{"compound": "SiHMe3 adsorbed on dried amorphous SiO2, with strained, exposed Si and 1.4 free OH per nm²", "system": "adsorbed as the whole molecule, 0.69 per square nanometre", "method": "RPBE-D3//r²SCAN+rVV10", "remark": "the same calculation in r2SCAN+rVV10 missed its lab check; one small patch, and a learned potential made the glass; the surface is metastable, as it has a lower form; at best metastable, as a reacted form is lower in r2SCAN+rVV10", "E_ad (negative values indicate attraction to the surface) [eV]": -0.56}
{"compound": "a-InGaZnO4 (low density, 4.75 g/cc)", "system": "O atom (bonded to 2 In and 1 Zn; 2.74 Å from the defect) at an O vacancy holding one H (charge +1; as H on metal; the missing O was bonded to 2 In and 1 Zn; nearest metals In at 1.7 Å, In at 2.4 Å, Ga at 3.1 Å, Zn at 3.3 Å and In at 3.6 Å)", "method": "LAK on r²SCAN geometries", "remark": "such values missed their lab check; a learned potential made the glass", "oxygen-17 quadrupolar coupling C_Q [MHz]": 4.64}
{"compound": "H abstraction from NH3* by Me-amd* yielding NH2* and HMe-amd* on the (10-11) surface of ruthenium", "system": "HMe-amd: N,N'-dimethylacetamidine, Me-amd: N,N'-dimethylacetamidinate", "method": "optB88-vdW//rev-vdW-DF2", "remark": "the same calculation in rev-vdW-DF2 missed its lab check; the barrier may be too low, as DFT didn't follow the whole path", "E_act vs. separately adsorbed reactants [eV]": 0.92}
{"compound": "slab model of the tetragonal HfO2 (001) surface (P42/nmc, free-standing, 3 cation layers)", "system": "3.6 x 3.6 x 5.2 Å reference cell for hkl, uncovered surfaces, symmetry kept fixed", "method": "LDA on r²SCAN+rVV10 geometries", "remark": "not checked against measurements; keeps its phase only while its symmetry is held", "E_surf (mean of both faces) [J/m²]": 1.69, "relative energy ΔE referenced to monoclinic P21/c bulk [meV per cation]": 1009.4, "absolute vacuum-level difference between the two surfaces [eV]": 0.00}